Calculated properties

Crystal & Case & Method & Remark & Zn 1s binding energy shift in the initial-state approximation, relative to the Zn mean in the pristine film [eV] & Change in the atom's initial-state Zn 1s binding energy on introducing the defect [eV] \\
\hline
amorphous InGaZnO4 cooled from the melt at 3 K/ps & Zn atom (bonded to 3 O; to 4 O without the defect; 3.22 Å from the defect) at interstitial H (charge -1; as a hydroxyl; nearest metals Ga at 2.4 Å, Ga at 2.5 Å, Zn at 2.5 Å, Ga at 2.8 Å and In at 2.8 Å) & r2SCAN meta-GGA & not checked against measurements; a learned potential made the glass; the structure isn't a minimum in HSE06; metals trap two of the electrons, and in HSE06 such forms are almost never as stable as charge +1; includes a lasting rearrangement of the glass; without the cell's charged background, about 0.2 eV higher per unit of positive charge; with the core hole its sign may differ & 0.97 & 0.90 \\